When the (001) surface of indium niobate (InNbO$_{4}$) (space group P2/c, #13) (5.1 Å slab) is calculated with r2SCAN meta-GGA, the specific surface energy is 1.25 J m⁻². We ran EAM (force field) on a (101)-oriented CuAl2-type Ta$_{2}$Ni surface (3.8 Å slab) and found that its specific surface energy is 2.30 J m⁻². When the (11-20) surface of wurtzite AlN (space group P63mc) (9.3 Å film) is calculated with DFT (PBE) (remark: doubtful: it includes the strain energy of another functional's geometry), the specific surface energy is 2.26 J m⁻². When the (010) surface of InAl2P3 (space group Imm2) (5.9 Å film) is calculated with PBE+D3(BJ) (remark: doubtful: it includes the strain energy of another functional's geometry), the specific surface energy is 1.18 J m⁻². We ran SevenNet-l3i5 (machine-learned potential) on the (11-20) surface of InAlSb2 (space group P3m1) (4.5 Å film) and found that its specific surface energy is 0.33 J m⁻². When a (100)-oriented ScPdZn surface (space group Cmcm, #63) (4.3 Å slab) is calculated with PET-MAD-S 1.6 (machine-learned potential), the specific surface energy is 1.52 J m⁻². We ran DFT (PBEsol) on the (100) surface of matlockite (PbFCl) (space group P4/nmm) (10.2 Å film) and found that its specific surface energy is 0.35 J m⁻². We ran r2SCAN meta-GGA on a (010)-oriented MnP-type palladium monogermanide surface (space group Pnma, #62) (3.6 Å slab) (remark: doubtful: it includes the strain energy of another functional's geometry) and found that its specific surface energy is 0.99 J m⁻². We ran DFT (PBEsol) on a (0001)-oriented Ni$_{2}$Ga$_{3}$ surface (space group P-3m1, #164) (9.9 Å slab) (remark: doubtful: it includes the strain energy of another functional's geometry) and found that its specific surface energy is 1.58 J m⁻². We ran SevenNet-0 (machine-learned potential) on the (11-20) surface of NaNCO (space group R3m) (3.5 Å film) and found that its specific surface energy is 0.15 J m⁻². When a (010)-oriented NbW surface (space group Cmmm, #65) (11.2 Å slab) is calculated with PET-MAD-S 1.6 (machine-learned potential), the specific surface energy is 2.80 J m⁻². When a (110)-oriented NaCl-type cerium monosulfide surface (22.1 Å slab) is calculated with r2SCAN meta-GGA, the specific surface energy is 1.33 J m⁻².